Simulation summary

HISS predicts that an H2O impurity (one molecule, intact or as two OH) in amorphous 1:2:1 In-Ga-Zn oxide (Fermi level at the conduction band minimum, against water vapour) (remark: a learned potential made the glass; not checked against measurements, and a related check on crystals missed; without dispersion) has a site-to-site standard deviation of the formation energy at void-adjacent sites for the dissociated form (two OH), q = 0 of 0.42 eV.
DFT-r2SCAN predicts that interstitial molecular O2 in amorphous indium gallium oxide (In:Ga = 1:5) (Fermi level at the conduction band minimum, against O2 gas) (remark: a learned potential made the glass; not checked against measurements, and a related check on crystals missed; without dispersion) has a standard deviation of the defect formation energy over void-adjacent sites (q = 0) of 0.29 eV, a standard deviation of the defect formation energy over void-adjacent sites (q = -1) of 0.32 eV and a standard deviation of the defect formation energy over void-adjacent sites (q = -2) of 0.35 eV.